{"compound": "unsupported 8-cation-layer HfO2 (101) slab cleaved from the monoclinic P21/c phase", "system": "with 3 H2O taken up on each face per 41 Å² cell", "method": "r²SCAN on r²SCAN+rVV10 geometries", "remark": "not checked against measurements", "formation energy relative to monoclinic P21/c bulk and gas-phase H2O at 0 K [meV per cation]": -3.0}